[transition-state theory on rev-vdW-DF2//r2SCAN+rVV10] pristine Co(0001), reaction MoO2Cl2 → MoOCl2* + O*, 0.84 nm² cell, gas at 10 Pa (remark: this method missed its lab check on sticking probabilities; with estimated vibrations): common logarithm of the forward reaction rate coefficient (per second, from the adsorbed state) at 250 °C = 5.5
[scalar-relativistic MP2] Li + Br system (two neutral atoms in free space), lowest electronic state found, relative to the separate atoms (remark: not checked against measurements): V(r = 0.1 Å) = 7369.6 eV, V(r = 0.2 Å) = 2117.2 eV, V(r = 0.25 Å) = 1323.7 eV, V(r = 0.3 Å) = 892.8 eV, V(r = 0.35 Å) = 637.5 eV, V(r = 0.4 Å) = 470.3 eV
[HSE06 + transition-state theory with a kT/h prefactor] a regular Si-Si bond near the interface of SiO2 on Si(001) (model 3), 1.6 Å into the Si from interface 1, total charge +1, reaction: Si-H-Si → Si-Si + H on a nearby anion (remark: one path at one site in one model; the products have a lower arrangement; not checked against measurements): log10 kr (s⁻¹, ZPE-corrected, T = 125 °C) = 3.6, log10 kr (s⁻¹, ZPE-corrected, T = 400 °C) = 7.7
[B3LYP-D4/C-PCM] second transition state in the aqueous cleavage of the Si-Si bond of Si(SiH3)2(OH)-SiH3 (a cluster model of silicon) by HF with acetic acid, 3 further explicit waters, etchant at 1 mol/L, its parts already together, associative path; at this point: Si-Si breaks and H transfer: Si(central)–Si(leaving) bond length = 3.610 angstrom, modulus of the imaginary frequency ωi = 52 cm-1
[CCSD(T) with measured sublimation enthalpies] the reaction Ru(dmbd)(CO)3(g) + 5/4 CH3OH(g) → Ru(s) + 5/4 dmbd(g) + 3/2 CO2(g) + 5/4 HCHO(g), dmbd: 2,3-dimethylbutadiene: enthalpy of reaction at 298 K = 0.61 eV
[PBEsol + Boltzmann transport with a constant mean free path] LaRu2Si2 (I4/mmm, #139), r2SCAN structure (remark: the same calculation in r2SCAN missed its lab check; so anisotropic that a polycrystal's value can lie far from the mean): apparent charge-carrier density from the modulus of the mean Hall constant at 295 K = 2.27 ×10²² cm⁻³, Hall mobility at 295 K normalized to a 1 nm mean free path = 1.68 cm² V⁻¹ s⁻¹
[ωB97M-V//ωB97X-D3(BJ)] SnF⁺ → Sn⁺ + F in the gas phase (remark: not checked against measurements): energy of dissociation at 0 K = 4.74 eV
[r2SCAN+rVV10] monoclinic (P21/c) ZrO2 with La on 6.25% of the cation sites and compensating vacancies on 1.56% of the O sites, with the dopants filling adjacent cation planes in turn, normal to the polar phase's c axis, stress-free, Zr30La2O63 cell (remark: not checked against measurements): ⟨ε∞⟩ = 4.86